Calculations on Sr2YCu2NiO7 in Ima2 with r2SCAN+U shifted to the HSE06 gap yield a refractive index at long wavelengths of 2.41, an electronic permittivity of 5.83, a refractive index at 589 nm of 2.89, a birefringence at long wavelengths of 0.008, a birefringence at 589 nm of 0.009 and an onset of direct absorption at 1 per μm of 2.35 eV.

Calculations on RhSF in P21/c with r2SCAN shifted to the HSE06 gap yield a refractive index at long wavelengths of 3.17, an electronic permittivity of 10.1, a refractive index at 589 nm of 4.19, a birefringence at long wavelengths of 0.329, a birefringence at 589 nm of 0.965 and an onset of direct absorption at 1 per μm of 1.86 eV.